asymmetric 33.6° grain boundary (-2 -13 5)/(-3 -3 2) (Σ33) in fcc Ir by DFT-r2SCAN => area-normalised excess volume 0.42 Å, shortest Ir-Ir contact 2.40 Å
non-symmetric 82° GB on (-1 3 -2)_1/(-1 0 1)_2 in TiSi₂ (Strukturbericht C54), with a the shortest axis and c the longest by DFT-r2SCAN (remark: a lower structure may exist) => area-normalised excess volume 0.04 Å, shortest Si-Si contact 2.42 Å, smallest distance between an silicon atom and any titanium atom 2.44 Å, shortest Ti-Ti contact 2.93 Å
extrinsic stacking fault on (1 1 1) with displacement vector 1/6[1 1 -2] on each of two planes in fcc Al by DFT-r2SCAN => area-normalised excess volume 0.04 Å, shortest Al-Al contact 2.82 Å
a fault with a vector of about [0.66 -0.34 0.19], which began as the Al-rich antiphase boundary on (1 1 1) with displacement vector 1/2[1 -1 1] in CsCl-type RhAl by DFT-r2SCAN (remark: it slid to another displacement vector as it relaxed) => excess volume per area (against the perfect crystal with as many atoms) 0.39 Å, shortest Al-Al contact 2.58 Å, smallest distance between an aluminum atom and any rhodium atom 2.48 Å, shortest Rh-Rh contact 2.97 Å
asymmetric tilt grain boundary in fcc Rh with tilt axis [111], θ = 33.3° and GB planes (-1 7 -6)/(-2 3 -1) by DFT-r2SCAN => area-normalised excess volume 0.32 Å, shortest Rh-Rh contact 2.42 Å
asymmetric 22.6° grain boundary (13 -11 3)/(7 13 -9) (Σ13) in L12 Al3Sc by DFT-r2SCAN => area-normalised excess volume 0.44 Å, shortest Al-Al contact 2.55 Å, smallest distance between an aluminum atom and any scandium atom 2.71 Å, shortest Sc-Sc contact 3.02 Å
the asymmetric 34.3° tilt grain boundary about [110], (-6 6 5)/(1 -1 -3) in fcc Cu by DFT-r2SCAN (remark: may depend on the cell's size) => area-normalised excess volume 0.19 Å, shortest Cu-Cu contact 2.36 Å
the asymmetric 35.4° grain boundary (1 -4 1)/(-11 -4 5) (Σ27) in fcc Ag by DFT-r2SCAN => area-normalised excess volume 0.32 Å, shortest Ag-Ag contact 2.67 Å